Simulation summary

| Crystal | System | Functional | Remark | Result |
|---|---|---|---|---|
| N-incorporated SiO2 on Si(001) | Si atom (bonded to 1 Cl at 2.06 Å and 3 Si at 2.34 to 2.39 Å; bonded to the added Cl; 1.4 Å into the Si from the interface) at a Si dangling bond (backed by three Si) with added Cl (charge 0; 0.4 Å into the Si from the interface) in a stack | r2SCAN ΔSCF on HSE06 geometries | atoms' shifts narrowly missed their lab check; one small model of the interface; the frozen core made Si's shifts 12% too large in test molecules | Si 2p XPS chemical shift from the mean binding energy inside the defect-free silicon 0.88 eV |
| SiO2 on the polar faces of 4H-SiC | Si atom (bonded to 3 C at 1.86 to 1.88 Å; 2.7 Å from the defect's centre; 0.9 Å into the 4H-SiC from the interface at the Si face (0001) of 4H-SiC) at interstitial H (charge 0; spin moment 1 μB; 1.2 Å into the amorphous SiO2 from the interface at the Si face (0001) of 4H-SiC) in a stack | HSE06 ΔSCF | atoms' shifts narrowly missed their lab check; one small model of the interface; the mean of any spin-split line; the frozen core made Si's shifts 12% too large in test molecules | defect-induced shift in the Si 2p binding energy of the same atom -0.39 eV |
| a-HfO2-coated a-SiO2 | Si atom (bonded to 4 O at 1.58 to 1.77 Å; 2.4 Å from the defect's centre; 5.3 Å into the amorphous SiO2 from the other interface) at interstitial H (charge +1; 5.7 Å into the amorphous SiO2 from the interface) in a stack | HSE06 ΔSCF | atoms' shifts narrowly missed their lab check; one small model of the interface; the frozen core made Si's shifts 12% too large in test molecules | Si 2p chemical shift from the average binding energy in the bulk-like region of the amorphous SiO2 in the absence of the defect 1.72 eV |